DFT results

[DFT (r2SCAN)] V₉Te₂Se₆ (P1) (remark: doubtful: it includes the strain energy of another functional's geometry): E_mix (ref. V₉Se₈ and V₉Te₈, both P1) = 24.51 meV per atom
[DFT (LDA)] V₉Te₅Se₃ (P1) (remark: doubtful: it includes the strain energy of another functional's geometry): E_mix (ref. V₉Se₈ and V₉Te₈, both P1) = 28.66 meV per atom